Computed values

amorphous GeSe2, reaction Ge-Se + HF → Ge-F + H-Se of one molecule with one Ge-Se bond, at one 2.4 Å bond picked for a low product, with the attacked Ge bonded to 4 Se, and the leaving Se to 2 Ge at an angle of 79° to the bond, at the transition state
functional: r²SCAN+rVV10
remark: a learned potential made the glass; the highest of 2 saddles
Bader charge of the attacked Ge: 1.19 e
Bader charge of the leaving Se: -0.36 e
Bader charge of the molecule's F: -0.75 e
Bader charge of the transferred H: 0.29 e

vitreous GeS2, reaction Ge-S + HBr → Ge-Br + H-S of one molecule with one Ge-S bond, pre-reaction complex at one 2.35 Å bond chosen for a low-energy transition state, attacked Ge bonded to 2 S, leaving S bonded to 2 Ge, Ge–S–Ge angle 83°
functional: r²SCAN+rVV10
remark: a learned potential made the glass
Bader charge of the attacked Ge: 0.88 e
Bader charge of the leaving S: -0.78 e
Bader charge of the molecule's Br: -0.20 e
Bader charge of the transferred H: 0.23 e

vitreous GeO2, reaction Ge-O + HCl → Ge-Cl + H-O of one molecule with one Ge-O bond, host alone without the guest molecule, one representative 1.75 Å bond in a 126° Ge–O–Ge linkage, with 4 O ligands on the Ge to be attacked and 2 Ge on the leaving O
functional: r²SCAN+rVV10
remark: a learned potential made the glass
Bader charge of the attacked Ge: 2.52 e
Bader charge of the leaving O: -1.23 e